Calculated properties

At the GGA-PBEsol level, MgCdZnSeS2 (space group C2) shows a mean distance from S to its 4 nearest neighbours of 2.430 Å and a mean distance from Se to its 4 nearest neighbours of 2.554 Å.
At the GGA-PBEsol level, MnFe2Co2 (space group P-1) shows a net moment of 2.08 μB/atom.
According to GGA-PBEsol, the Na_Ta defect in L12 TaCo3 (sublattice concentration 1/8) has a density of states within about 0.4 eV of the Fermi level of 1.310 states/eV per atom.
According to GGA-PBEsol, the Zr_Hf defect in Ti3HfCN3 (space group Pm-3m) (sublattice concentration 1/4) has a substitution energy of 0.15 eV.
At the r²SCAN level, the neutral V_Zn defect in CsKZn2As2 (space group P-3m1) (supercell of 24 atoms) shows a mean outward shift of the defect site's first shell of neighbours of 0.040 Å and a largest shift of a host atom of 0.105 Å.
According to r2SCAN+rVV10, the neutral V_Se defect (site 1 of 4) in TaNb2MoSe8 (space group Pmm2) (24-atom supercell, referenced to the pure elements) has a defect formation energy of 2.41 eV.
At the GGA-PBEsol level, the Sb_As defect (site 1 of 2) in Y8SiAs4S3 (space group R-3m) (sublattice concentration 1/8) shows a substitution energy of 1.12 eV.
According to HSE, the LaGa6(101) surface (space group P4/nbm) (t_film = 9.4 Å) (remark: doubtful: it includes the strain energy of another functional's geometry) has a surface energy of 0.95 J/m2.
At the r2SCAN+SOC level, the CaPtGe(001) surface (space group P21/c) (t_film = 13.9 Å) shows a density of states within about 0.2 eV of the Fermi level of 0.470 states/eV per atom.
At the r²SCAN level, the neutral V_Sn defect in ZrRuFeSn (space group F-43m) (supercell of 32 atoms) (remark: doubtful: the moment doesn't fit the electron count, so bands are partly filled on this k-mesh) shows a net spin moment of the cell of 16.48 μB and a largest spin moment on one atom of 2.501 μB.
At the GGA-PBEsol level, Ga substituting for Al in RhPt2CuAl8 (space group P422) (1 in 16) shows a substitution energy of 0.27 eV.
According to GGA-PBEsol, the HfGeTe(100) surface (space group P4/nmm) (t_film = 7.7 Å) has a surface energy of 1.32 J/m2.
According to LDA, the Sb_Se defect (site 1 of 2) in Cd2HgSeTe2 (space group P3m1) (sublattice concentration 1/6) (remark: doubtful: it includes the strain energy of another functional's geometry) has a substitution energy of 1.81 eV.
At the GGA-PBEsol level, Sn substituting for Al in SrPt3Al2 (space group P6/mmm) (1 in 12) shows a density of states within about 0.4 eV of the Fermi level of 0.300 states/eV per atom.
According to GGA-PBEsol, the (010) surface of ScPdAu4 (space group C2/m) (17.3 Å film) has a work function of 4.92 eV.
At the HSE level, the Li_Mg defect in MgO2 (space group Pa-3) (sublattice concentration 1/16) (remark: doubtful: it includes the strain energy of another functional's geometry) shows a substitution energy of 4.13 eV.
According to rMS-RPBEl, the Pb_In defect (next to 1 As and 3 Sb) in In3Ga2AsSb4 (space group P1) (sublattice concentration 1/9) (remark: doubtful: it includes the strain energy of another functional's geometry) has a substitution energy of 0.81 eV.
At the HSE level, the Zr_Ca defect (10-fold site) in Ca3SiO (space group Imma) (sublattice concentration 1/18) (remark: doubtful: the moment doesn't fit the electron count, so bands are partly filled on this k-mesh) shows a net spin moment of the cell of 1.25 μB and a largest spin moment on one atom of 0.492 μB.
According to r²SCAN, the neutral V_Pt defect (next to 8 Pt and 4 Y) in YHfPt6 (space group P4/mmm) (32-atom supercell, referenced to the pure elements) has a defect formation energy of 1.81 eV.
At the LDA level, the neutral Hg_In defect (next to 2 Hg and 4 Te) in In4HgTe3 (space group P2/c) (supercell of 32 atoms) shows a density of states within about 0.4 eV of the Fermi level of 0.379 states/eV per atom.
According to LDA, YSi2 (space group P6/mmm) has a density of states within about 0.4 eV of the Fermi level of 0.528 states/eV per atom.
According to r²SCAN, Fe substituting for Cu in CuAu-ordered CuInS2 (space group P-4m2) (1 in 8) has a substitution energy of 0.64 eV.
According to HSE, the RbK3Na2As2(11-20) surface (space group P3m1) (t_film = 10.6 Å) has a surface energy of 0.30 J/m2.
At the r²SCAN level, the neutral V_Al defect (next to 4 P) in Al4NP3 (space group Amm2) (supercell of 32 atoms) shows a mean outward shift of the defect site's first shell of neighbours of -0.305 Å and a largest shift of a host atom of 0.344 Å.
According to WC, LaPd6In (space group P4/mmm) has a theoretical gap between filled and empty levels of 0.000 eV.
According to HSE, Ge substituting for Al (site 3 of 3) in SrAl12 (space group C2/m) (1 in 24) has a substitution energy of 0.24 eV.
At the GGA-PBEsol level, the In2Te(110) surface (space group C2/m) (t_film = 12.4 Å) shows a surface energy of 0.36 J/m2.
According to r²SCAN, the Au_Zn defect in CdZnSi2As4 (space group I-4) (sublattice concentration 1/8) (remark: doubtful: the moment doesn't fit the electron count, so bands are partly filled on this k-mesh) has a net spin moment of the cell of 0.750 μB and a largest spin moment on one atom of 0.112 μB.
At the GGA-PBEsol level, the hexagonal RhB(10-10) surface (t_film = 11.6 Å) shows a work function of 4.49 eV.
At the HSE level, In4Al4AsP5Sb2 (space group P1) shows an energy of formation of -0.41 eV/atom.
At the r2SCAN+D3(BJ) level, the Ba2AuO4(001) surface (space group I4/mmm) (t_film = 19.3 Å) (remark: doubtful: it includes the strain energy of another functional's geometry) shows a surface energy of 0.71 J/m2.
At the HSE level, K2ZrF6 (space group C2/c) shows a theoretical smallest direct gap of 8.121 eV.